DFT results

Zr incorporated on the vanadium sublattice in corundum-type vanadium(III) oxide (1 out of 16) was studied in r²SCAN, where its DOS near E$_{F}$ (about ±0.4 eV) equals 0.436 states/eV per atom, its spin polarization near the Fermi level equals 99.36 %, its net magnetic moment of the simulation cell (spin only) equals 31 μB and its largest local spin magnetic moment μ$_{spin}$ equals 1.723 μB. Ir$_{4}$Mg$_{3}$Nb (space group P4/mmm, No. 123) was studied in MS1, where its DOS near E$_{F}$ (about ±0.4 eV) equals 0.265 states/eV per atom. Within optB88-vdW, A15 Cr$_{3}$Rh is found to have a DOS near E$_{F}$ (about ±0.4 eV) of 1.482 states/eV per atom. Within r²SCAN, Cr incorporated on the Mo sublattice in A15 AlMo$_{3}$ (1 out of 24) is found to have a DOS near E$_{F}$ (about ±0.4 eV) of 0.440 states/eV per atom. A neutral vacancy on the vanadium sublattice (site 2 of 3) in C$_{2}$P$_{2}$TiV$_{3}$ (space group P3m1, No. 156) (32-atom supercell) was studied in r²SCAN+D3(BJ), where its DOS near E$_{F}$ (about ±0.4 eV) equals 0.389 states/eV per atom. Within SOGGA, Ge substituting for Al (next to 6 Al, 4 Co, 3 Ir and 1 Ni) in IrCo2NiAl4 (space group R-3m) (1 in 16) is found to have a DOS near E$_{F}$ (about ±0.4 eV) of 0.477 states/eV per atom, a spin polarization near the Fermi level of -7.73 %, a net magnetic moment of the simulation cell (spin only) of 5.041 μB and a largest local spin magnetic moment μ$_{spin}$ of 0.494 μB. A neutral vacancy on the Se sublattice in RbSe$_{2}$V (space group Fddd, No. 70) (32-atom supercell) was studied in r²SCAN (remark: doubtful: the cell isn't fully relaxed), where its DOS near E$_{F}$ (about ±0.4 eV) equals 0.355 states/eV per atom, its spin polarization near the Fermi level equals 91.17 %, its net magnetic moment of the simulation cell (spin only) equals 18 μB and its largest local spin magnetic moment μ$_{spin}$ equals 2.500 μB. Ge$_{6}$Hf$_{2}$Ta (space group C222, No. 21) was studied in r²SCAN, where its DOS near E$_{F}$ (about ±0.4 eV) equals 0.279 states/eV per atom. Within r²SCAN, a neutral vacancy on the Pd sublattice (site 3 of 4) in BiHf$_{2}$Pd$_{9}$ (space group P4/mmm, No. 123) (24-atom supercell) is found to have a DOS near E$_{F}$ (about ±0.4 eV) of 0.346 states/eV per atom. Within r²SCAN, AlCa$_{3}$O (space group Pm$\bar{3}$m, No. 221) is found to have a DOS near E$_{F}$ (about ±0.4 eV) of 0.524 states/eV per atom. Within r²SCAN+SOC, Au$_{3}$CuIn$_{8}$ (space group P422, No. 89) is found to have a DOS near E$_{F}$ (about ±0.4 eV) of 0.332 states/eV per atom. ScHf2Zr4Ti (space group P4/mmm) was studied in PBEsol, where its DOS near E$_{F}$ (about ±0.4 eV) equals 1.429 states/eV per atom. Within r²SCAN, Ti3SiC (space group Pnma) is found to have a DOS near E$_{F}$ (about ±0.4 eV) of 0.574 states/eV per atom. Y3PtAg2 (space group P4/mmm) was studied in PBEsol, where its DOS near E$_{F}$ (about ±0.4 eV) equals 0.726 states/eV per atom. Within HISS, C$_{5}$TaTi$_{3}$W (space group R3m, No. 160) is found to have a DOS near E$_{F}$ (about ±0.4 eV) of 0.211 states/eV per atom. Mg incorporated on the Au sublattice (site 3 of 3) in AgAu$_{4}$Ba$_{2}$Sb$_{3}$ (space group C222, No. 21) (1 out of 12) was studied in r²SCAN, where its DOS near E$_{F}$ (about ±0.4 eV) equals 0.301 states/eV per atom. Fe incorporated on the Au sublattice in Au$_{2}$Nb$_{3}$ (space group I4/mmm, No. 139) (1 out of 10) was studied in PBEsol, where its DOS near E$_{F}$ (about ±0.4 eV) equals 0.743 states/eV per atom, its spin polarization near the Fermi level equals -7.12 %, its net magnetic moment of the simulation cell (spin only) equals 1.76 μB and its largest local spin magnetic moment μ$_{spin}$ equals 1.869 μB. Within HISS, CaGa$_{6}$Ni$_{4}$ (space group P$\bar{6}$m2, No. 187) is found to have a DOS near E$_{F}$ (about ±0.4 eV) of 0.276 states/eV per atom. Within LDA, a neutral Cr-on-Mo antisite in CCrMo (space group P3m1, No. 156) (27-atom supercell) is found to have a DOS near E$_{F}$ (about ±0.4 eV) of 0.764 states/eV per atom. Within PBEsol, MnPt5 (space group C2/m) (remark: not the ground state) is found to have a DOS near E$_{F}$ (about ±0.4 eV) of 1.109 states/eV per atom, a spin polarization near the Fermi level of 24.33 %, a shear modulus (VRH average) of 82.59 GPa, an aggregate Young's modulus Y (VRH) of 223.5 GPa, a largest local spin magnetic moment μ$_{spin}$ of 3.718 μB and a Poisson's ratio (Voigt–Reuss–Hill average) of 0.353. Within SOGGA, Ga incorporated on the Ge sublattice in Ba$_{2}$GeIrPt (space group P4/nmm, No. 129) (doped with 12.5% gallium) is found to have a DOS near E$_{F}$ (about ±0.4 eV) of 0.396 states/eV per atom. Fe$_{2}$PdPtTe$_{8}$ (space group C2/m, No. 12) was studied in TM, where its DOS near E$_{F}$ (about ±0.4 eV) equals 0.643 states/eV per atom, its spin polarization near the Fermi level equals -32.98 % and its largest local spin magnetic moment μ$_{spin}$ equals 0.764 μB. Cd incorporated on the Ta sublattice in C15 TaV$_{2}$ (space group Fd$\bar{3}$m, No. 227) (1 out of 8) was studied in BEEF-vdW, where its DOS near E$_{F}$ (about ±0.4 eV) equals 1.065 states/eV per atom. Within HSE06, Sc incorporated on the Zr sublattice in Bi$_{2}$FeHf$_{3}$Zr$_{3}$ (space group P31m, No. 157) (1 out of 9) is found to have a DOS near E$_{F}$ (about ±0.4 eV) of 0.450 states/eV per atom. Within optB88-vdW, Nb$_{5}$Se$_{4}$ (space group I4/m, No. 87) (remark: doubtful: the average over energy may be far from the value at the Fermi level itself, and can even change the other way) is found to have a DOS near E$_{F}$ (about ±0.4 eV) of 0.575 states/eV per atom. Zn incorporated on the Au sublattice (site 2 of 4) in AgAu$_{4}$Cu$_{2}$Sn$_{5}$ (space group P3m1, No. 156) (1 out of 12) was studied in HISS, where its DOS near E$_{F}$ (about ±0.4 eV) equals 0.311 states/eV per atom. Within HSE06, Zn incorporated on the In sublattice in CIn$_{2}$La$_{6}$ (space group Fm$\bar{3}$m, No. 225) (1 out of 8) is found to have a DOS near E$_{F}$ (about ±0.4 eV) of 0.810 states/eV per atom. Within GAM, CoCuFeGe$_{2}$ (space group P2/c, No. 13) is found to have a DOS near E$_{F}$ (about ±0.4 eV) of 0.694 states/eV per atom. CaZnSi (space group P63/mmc) was studied in PBEsol, where its DOS near E$_{F}$ (about ±0.4 eV) equals 0.270 states/eV per atom. Within BEEF-vdW, ordered Hf$_{0.5}$Ti$_{0.5}$VO$_{4}$ (space group Cmmm, No. 65) is found to have a DOS near E$_{F}$ (about ±0.4 eV) of 0.406 states/eV per atom, a spin polarization near the Fermi level of 96.23 % and a largest local spin magnetic moment μ$_{spin}$ of 1.006 μB. A neutral Y-on-Ca antisite in AgCaInY (space group F$\bar{4}$3m, No. 216) (32-atom supercell) was studied in r²SCAN, where its DOS near E$_{F}$ (about ±0.4 eV) equals 0.490 states/eV per atom. Ag$_{3}$PdSr$_{2}$Zn$_{4}$ (space group P$\bar{4}$m2, No. 115) was studied in TM, where its DOS near E$_{F}$ (about ±0.4 eV) equals 0.482 states/eV per atom.